Simulation summary

compound & symmetry & theory & remark & enthalpy of mixing ΔH$_{mix}$ from the C2 end members Hg$_3$S$_2$Se and Cd$_3$S$_2$Se [meV per atom] \\
\hline
HgCd$_2$S$_2$Se & P1, No. 1 & LDA & doubtful: it includes the strain energy of another functional's geometry & 9.763 \\